DFT results

At the HSE06 on r2SCAN+rVV10 geometries level, monoclinic (P21/c) Hf₀.₅Zr₀.₅O₂ where Sc occupies 6.25% of the cation sites and Cl occupies 3.12% of the anion sites (stress-free, Hf₁₅Zr₁₅Sc₂O₆₂Cl₂ SQS supercell, one configuration) (remark: not checked against measurements) shows a HOMO offset relative to the polar orthorhombic Pca2_1 phase, with levels aligned at the anions of 0.03 eV and a ΔE_CBM vs polar Pca21 phase (anion alignment) of -0.06 eV.

According to ωB97M-V//ωB97X-D3(BJ), the gas-phase dissociation AsCl2(SMe)⁺ → AsCl2 + SMe⁺ (rearranged) (remark: not checked against measurements) has a fragmentation energy at 0 K of 1.17 eV.

According to r²SCAN, a Cl interstitial (Clᵢ) in titanium aluminide (P4/mmm) (lowest-energy configuration, first shell of Cl: 1 Al + 4 Ti, host Al no longer on lattice sites, Cl chemical potential from Cl₂ gas) (remark: not checked against measurements; run without spin, though r2SCAN would give the crystal moments) has an E_sol (no ZPE) of 2.07 eV and a solution energy E_sol including zero-point energy of 2.12 eV.

At the r2SCAN+rVV10 level, a loss peak (mostly the N-H stretch of weakly hydrogen-bonded NH bonded to three Al) in the infrared difference spectrum (after less before, reacting groups only, field normal to the surface, 20 cm-1 line width) of the step O-H* + HfCl4 → O-HfCl3* + HCl on AlN(10-10) passivated with one OH group on every outermost Al and one H atom on every outermost N (supercell cross-section 0.9 nm²) (remark: the product may have lower forms) shows a harmonic frequency of 3338 cm^-1.

At the optB86b-vdW on r2SCAN geometries level, Ag on Ir's site in IrSi (Pnma) (rich limits set by the pure elements or spontaneous vacancies, ignoring other compounds) (remark: not checked against measurements) shows a heat of solution of bulk silver at the Ir-rich limit of 1.31 eV and a heat of solution of bulk silver at the Si-rich limit of 0.01 eV.

At the B3LYP-D4/C-PCM level, the second intermediate in the aqueous cleavage of the Ge-N bond of GeF3-NH2 (a cluster model of the oxidised surface of a nitride of Ge) by HF with H3O⁺ (3 further explicit waters, etchant at 1 mol/L, its parts already together, associative path; at this point: adduct) shows a d(Ge–N) for the bond to the leaving group of 1.933 Å.

At the rev-vdW-DF2 level, atomic H on the stepped Rh(211) surface (the most weakly bound atom of an adsorbed layer of 9.9 H atoms/nm² (7 per cell), with the others left on the surface, most stable site) shows a largest atomic displacement in the host lattice caused by all the cell's hydrogen atoms together of 0.08 Å and an energy needed to deform the host lattice to accommodate all H atoms in the cell of 0.10 eV.

At the r2SCAN ΔSCF on r2SCAN+rVV10 geometries level, a surface Ti atom (bonded to 5 N, and to Cl of the adsorbate; 0.1 Å below the adsorbate-free surface's top heavy atom; one of 2 alike) beside reacted SiMe2Cl2 (split into C2H6ClSi (on Ti) and Cl (on Ti)) on bare TiN(100) (coverage 0.86 per nm²) (remark: its lab check passed, but had no case like this; its calibration, in a metal, may not carry over; other products may be lower) shows a Ti 2p3/2 binding energy (referenced to the Fermi level, calibrated to one measured line) of 454.96 eV.

According to HSE06-D3(BJ)//r2SCAN+rVV10, the reaction Si-H* + Ti(NMe2)4 → Si-NMe2* + TiH(NMe2)3 (ligand's swap with surface hydrogen) on Si(100)-(2×1), with one H on each dimer atom (1.18 nm² cell) (remark: not checked against measurements) has an E_ads before reaction (negative = bound) of -0.77 eV, an energy of the separated products relative to the separated reactants of 0.40 eV, an energy of reaction with all products still adsorbed, relative to the isolated reactants of -0.31 eV and a gaseous product desorption energy of 0.70 eV.

According to r²SCAN, wurtzite-structure ZnO with 8.33% of its cation sites occupied by Cd (biaxially strained (-1%) (0001) film, single Zn₄₄Cd₄O₄₈ SQS, coherent polarization reversal through the layered hexagonal phase) (remark: the same calculation in r2SCAN+rVV10 missed its lab check; real films switch at far lower fields) has an ideal coercive field from the steepest point of the switching energy profile, forward of 30.5 MV/cm and a backward-switching intrinsic E_c, from the steepest gradient of the energy–polarization path of 30.5 MV/cm.

At the HISS level, a Cd-for-Zr substitution (CdZr) in monoclinic zirconia (total spin moment of 2 μB in the +2 charge state and 1 μB in the +1 charge state) (remark: the same atoms are lower as another defect; such values missed their lab check) shows a PL FWHM (0 K, electron capture, initial charge +2) of 0.56 eV.

At the r²SCAN level, a Re-for-Zr substitution (ReZr) in zircon-type ZrSiO₄ (remark: the spin is unsure) shows a number of unpaired electrons in the -3 charge state of 0.0, a local magnetic moment on the Re atom in charge state +2, within its PAW sphere of 0.78 μB, a local magnetic moment on the Re atom in charge state +1, within its PAW sphere of 1.64 μB, a local magnetic moment on the Re atom in charge state 0, within its PAW sphere of 2.53 μB, a local magnetic moment on the Re atom in charge state -1, within its PAW sphere of 1.74 μB and a local magnetic moment on the Re atom in charge state -2, within its PAW sphere of 0.95 μB.